Compound, Space group, Case, Theory, Result
NiMg3Sb, Pnma, -, r2SCAN+rVV10, volume 20 Å³/atom
Ba2SiB2F14, P1, "gap: HSE06, wavelength: 258, thickness: 500", "r2SCAN with independent particles and HSE06's gap, at long wavelengths", long-wave refractive index by independent particles 1.43; long-wave birefringence by independent particles 0.010